First-principles data

Q: What does PET-OMAD-S+D3(BJ) (machine-learned potential) give for α-As (uniaxial ε_[1-100] = +2%, ε⊥ = 0) (remark: doubtful: it relaxed to a cell whose proportions differ from the given one's by over 8%)?
A: The lowest zone-centre optic mode frequency (negative when imaginary) is 133.4 cm⁻¹.

Q: What does SevenNet-0 (machine-learned potential) give for TiRu2Ni3Al4 in P4mm, no. 99?
A: The lowest zone-centre optic mode frequency (negative when imaginary) is 63.82 cm⁻¹.

Q: What does PET-OMat-S (machine-learned potential) give for U2OsC2 in I4/mmm, no. 139 (under biaxial strain of +1.2% in the (001) plane)?
A: The lowest zone-centre optic mode frequency (negative when imaginary) is 97.25 cm⁻¹.

Task: estimate the PET-OMat-S (machine-learned potential) result for Ca2Ni3PdGe2P2 in C2.
Answer: lowest zone-centre optic mode frequency (negative when imaginary) 79.04 cm⁻¹

Q: What does PET-MAD-S 1.6 (machine-learned potential) give for InGaAlN3 in I4mm, no. 107?
A: The lowest zone-centre optic mode frequency (negative when imaginary) is 101.9 cm⁻¹.

Task: estimate the DFT-PBEsol result for YPt2Ge2 in P4/nmm, no. 129.
Answer: lowest zone-centre optic mode frequency (negative when imaginary) 48.42 cm⁻¹

Q: What does EAM (force field) give for Ti2WMoCo8 in P3m1, no. 156?
A: The lowest zone-centre optic mode frequency (negative when imaginary) is 56.75 cm⁻¹.

Task: estimate the rVV10 result for C5H5NSe3 in P-1, no. 2 (in the C5H5NTe3 lattice).
Answer: lowest zone-centre optic mode frequency (negative when imaginary) 17.09 cm⁻¹

Q: What does PET-OMat-S (machine-learned potential) give for Mg2Hg5S5Se2 in Cm, no. 8?
A: The lowest zone-centre optic mode frequency (negative when imaginary) is 20.57 cm⁻¹.

Q: What does PET-MAD-S 1.6 (machine-learned potential) give for Nb2Zr2CN3 in R-3m, no. 166?
A: The lowest zone-centre optic mode frequency (negative when imaginary) is 106.5 cm⁻¹.

Task: estimate the PET-OMat-S (machine-learned potential) result for Ti4MoIr3 in I4/mmm, no. 139.
Answer: lowest zone-centre optic mode frequency (negative when imaginary) 106.6 cm⁻¹

Q: What does EAM (force field) give for Fe3Co2PdNi6 in Pmm2, no. 25?
A: The lowest zone-centre optic mode frequency (negative when imaginary) is 96.58 cm⁻¹.

Q: What does rigid-ion Morse (force field) give for Ba4CaO5 in I4/m?
A: The lowest zone-centre optic mode frequency (negative when imaginary) is -83.34 cm⁻¹.

Task: estimate the PET-OMAD-S (machine-learned potential) result for GaAl7P2As6 in Pm, no. 6.
Answer: lowest zone-centre optic mode frequency (negative when imaginary) 55.37 cm⁻¹

Q: What does DFT-PBEsol give for Sr2Au2Bi in Cmmm?
A: The lowest zone-centre optic mode frequency (negative when imaginary) is 47.11 cm⁻¹.

Q: What does MACE-MPA-0 (machine-learned potential) give for MoMnCoZn in F-43m, no. 216?
A: The lowest zone-centre optic mode frequency (negative when imaginary) is 152.2 cm⁻¹.

Q: What does rVV10 give for NiTa2Se6 in C2/m, no. 12?
A: The lowest zone-centre optic mode frequency (negative when imaginary) is 49.13 cm⁻¹.

Q: What does PET-OMAD-S (machine-learned potential) give for ScInSe2 in R3m, no. 160?
A: The lowest zone-centre optic mode frequency (negative when imaginary) is 46.43 cm⁻¹.

Task: estimate the PET-OMAD-S (machine-learned potential) result for RhAuCu4 in Pmmm, no. 47.
Answer: lowest zone-centre optic mode frequency (negative when imaginary) 66.03 cm⁻¹

Q: What does MACE-MPA-0 (machine-learned potential) give for ZrNbGe in I4/mmm?
A: The lowest zone-centre optic mode frequency (negative when imaginary) is 101.8 cm⁻¹.

Task: estimate the PET-OMat-S (machine-learned potential) result for VCuTe2 in P21/m, no. 11.
Answer: lowest zone-centre optic mode frequency (negative when imaginary) 69.23 cm⁻¹

Q: What does PET-OMat-S (machine-learned potential) give for Hf4Ni3Co in Pmmm?
A: The lowest zone-centre optic mode frequency (negative when imaginary) is -66.96 cm⁻¹.

Q: What does PET-OMat-S (machine-learned potential) give for PdTe in Fm-3m, no. 225 (under biaxial strain of +0.5% in the (001) plane)?
A: The lowest zone-centre optic mode frequency (negative when imaginary) is 121.5 cm⁻¹.

Task: estimate the SevenNet-l3i5 (machine-learned potential) result for PtNi4Al5 in P4/m, no. 83.
Answer: lowest zone-centre optic mode frequency (negative when imaginary) 71.20 cm⁻¹